{"formula": "triply charged cation [Ru(C₂H₇NO)₂(H₂O)₂]³⁺ in water", "case": "octahedral, doublet, ligand bound by 2 alcohol OH and 2 amine N, protonated at coordinated alcohol O ×2; ligand, in any protonation state: ethanolamine", "xc": "B3LYP-D4/C-PCM with 12 explicit outer waters", "remark": "a structure keeps a stray imaginary mode", "mean bond length from Ru to the ligand's alcohol OH [Å]": 2.096, "average Ru–N(amino) bond distance [Å]": 2.079, "average Ru–OH₂ bond length [Å]": 2.043, "no. of H-bonds donated to outer H₂O": 8, "no. of H-bonds accepted from outer H₂O": 2}